Within DFT (PBEsol), Co diffusion along the Cu(111)/N-terminated TiN(111) coincidence interface (domain-matched at 4:3 surface unit cells, 30° twist, TiN carrying strains of -2.4% and -2.4%) (remark: the same calculation in r2SCAN missed its lab check; an idealized interface) is found to have a segregation energy from its most stable site in bulk Cu (negative if bound) of -0.33 eV.